DFT results

r²SCAN+rVV10 predicts that a free-standing (110) film of 3 cation layers cut from cubic (Fm-3m) HfO2 (bare, held to its symmetry) (remark: not checked against measurements; keeps its phase only while its symmetry is held) has a γ_surf (mean of both faces) of 2.20 J m-2, a relative energy with the bulk monoclinic (P21/c) phase set to zero of 1849.5 meV per cation, an energy relative to the most stable structure found for this film of 347 meV per cation and a vacuum-level difference ΔE_vac between the two sides (absolute value) of 0.00 eV.

one-shot HSE06 on r²SCAN+rVV10 orbitals and geometries predicts that a free-standing (100) film of 8 cation layers cut from tetragonal (P42/nmc) Hf0.5Zr0.5O2 (indexed on a 3.6 × 3.6 × 5.2 Å cell, Hf and Zr in alternate planes, 2×1 cell, bare) (remark: not checked against measurements; it may have no barrier to the lower form; only metastable) has a γ_surf (mean of both faces) of 1.57 J m-2 and a relative energy with the bulk monoclinic (P21/c) phase set to zero of 578.8 meV per cation.